{"formula": "Ca₃In₂As₄", "sg": "Pnnm, orthorhombic", "xc": "HSE06 + SOC", "Seebeck coefficient α at 600 K without doping [μV K⁻¹]": -303, "Seebeck coefficient α at 900 K without doping [μV K⁻¹]": -204}
{"formula": "stannite CuZn₂InS₄", "sg": "I4̄2m, tetragonal", "xc": "DFT-r2SCAN", "minimum Cu–S interatomic distance [angstrom]": 2.30, "minimum Zn–S interatomic distance [angstrom]": 2.34, "minimum In–S interatomic distance [angstrom]": 2.48}